Computed values

MgZnO2 (Pmc2_1, no. 26), Na_Mg, alloy with an ordered atomic arrangement; DFT-HSE06; minimum Na–O interatomic distance in charge state +1: 2.11 Å; displacement of Na from the lattice site in charge state +1: 0.49 Å; minimum Na–O interatomic distance in charge state 0: 2.14 Å; displacement of Na from the lattice site in charge state 0: 0.06 Å; minimum Na–O interatomic distance in charge state -1: 2.17 Å; displacement of Na from the lattice site in charge state -1: 0.02 Å
ferroelectric LiTaO3 (R3c), Na on Ta's site; DFT-HSE06 (remark: this charge state isn't settled); minimum Na–O interatomic distance in charge state +2: 2.12 Å; displacement of Na from the lattice site in charge state +2: 0.62 Å